First-principles data

Formula & Symmetry & System & Method & Remark & Result & expt. \\
\hline
spinel ZnGa2O4 & Fd-3m & - & LDA & doubtful: it includes the strain energy of another functional's geometry & ΔE$_f$ -2.05 eV per atom & - \\
antifluorite Mg2Ge & Fm-3m & - & PBE & - & volume 23.0 Å^3/atom & - \\
AlBNAs & No. 187 & - & PET-MAD-S 1.6+D3(BJ) (machine-learned potential) & - & volume 15.7 Å^3/atom & - \\
AlIn$_2$Ga$_3$As$_6$ & No. 157 & [11$\bar{2}$0]–[0001] shear strain: +4.5% & HSE06 & doubtful: the step to a band edge, which was taken from another method's bands, may not hold here & calculated energy band gap 0.79 eV & - \\
cubic ZnS & - & +2% uniaxial deformation along [111] & PBEsol & - & lowest ω$_{opt}$(Γ) (< 0 if imaginary) 270.6 1/cm & - \\
Al$_3$As$_2$Sb & No. 156 & (0001)-plane biaxial strain: -1% & r2SCAN & - & hole eff. mass (directional harmonic avg.) 0.298 m0; strain energy E$_s$ 2.449 meV atom⁻¹; ⟨σ$_∥$⟩ (tension positive) -1.587 GPa & - \\
21R-SiC & - & uniaxial strain ∥ [0001]: +1.5%, transverse dimensions constant & SevenNet-0 (machine-learned potential) & - & strain energy E$_s$ 3.046 meV atom⁻¹; longitudinal stress in uniaxial tension (+) or compression (−) 6.135 GPa & - \\
alpha-Zn$_3$P$_2$ & - & -1% uniaxial deformation along [110] & HSE06@PBE & - & calculated energy band gap 1.04 eV & unstrained Zn3P2 (P42/nmc): band gap = 1.5 eV \\